| formula | symmetry | system | observed | functional | remark | result |
|---|---|---|---|---|---|---|
| SbSBr | Pmmn, no. 59 | - | SbSBr (Pnma): band gap 2.2 eV (single crystal, photoconductivity spectrum) | r²SCAN+D4 | - | calculated direct gap Eg^dir 0.86 eV |
| Hg3AsTeBr | P3 | - | - | DFT-HSE06 | - | calculated direct gap Eg^dir 2.45 eV |
| rubidium cobalt fluoride (Rb₄Co₂F₁₁) | I4mm, no. 107 | - | - | r²SCAN+U | the magnetic order is undecided | magnetic moment per atom 0.06 μB per atom |
| rubidium molybdenum rhenium arsenide (RbMoRe₂As₃) | P2₁/m, no. 11 | - | - | r²SCAN+rVV10 | - | ΔE vs. competing phases 20 meV/atom |
| uranium molybdenum boride (U₂MoB₆) | Pbam, no. 55 | - | - | DFT-PBEsol | - | PBEsol orientation-averaged coefficient of linear thermal expansion α at room temperature in the full quasiharmonic approximation 4.8 ×10⁻⁶ K⁻¹; proportion of the positive thermal expansion contribution cancelled by negative-Grüneisen phonons at room temperature in PBEsol 0.0 % |
| Mg₂₄Al₅ intermetallic | I4̄3m, no. 217 | - | - | DFT-PBEsol | - | formation energy 0.11 eV atom⁻¹ |
| NaSH | R3m | - | - | evGW0 | - | calculated E_gap 6.12 eV |
| NiAuF6 | P-1 | - | - | r²SCAN+U | - | density 5.48 g/cc; ΔE vs. competing phases 145 meV/atom |
| WPt intermetallic | P4/mmm, no. 123 | - | - | DFT-PBE | - | incompressibility 297 GPa |
| thallium rhenium oxide (TlReO₄) | Cmcm, no. 63 | - | - | DFT-HSE06 | - | calculated direct gap Eg^dir 4.51 eV |
| RaMn₂Bi₂ intermetallic | I4/mmm, no. 139 | double counting: following, kelvin: 600 | - | PBEsol+DMFT at 600 K, paramagnetic | - | largest long-time local moment (z component, paramagnetic DMFT) 4.7 Bohr magnetons; largest DMFT instantaneous local moment m_inst along the spin quantisation axis 4.74 Bohr magnetons |
| CuZn2AlTe4 | I-42m | - | - | DFT-r2SCAN | - | mean atomic volume 28.0 Å^3/atom |
| cerium nickel phosphide (CeNiP) | P6₃/mmc, no. 194 | - | - | DFT-r2SCAN | - | largest local moment 0.88 Bohr magnetons; μ_0M_s 0.22 T; spin polarization ratio at the Fermi energy (absolute value) 65 % |
| Mg₈O₈S₃ | P4̄, no. 81 | - | - | r²SCAN+rVV10 | - | density 3.15 g/cc; atomisation energy per atom 4.93 eV atom⁻¹ |
| cesium iron selenide (CsFeSe₂) | C2/c, no. 15 | - | - | r²SCAN+rVV10 | - | mean atomic volume 30.9 Å^3/atom |
| ThI₂Cl₂ | I2₁2₁2₁, no. 24 | - | - | DFT-PBE | - | magnetic moment per atom 0.00 μB per atom |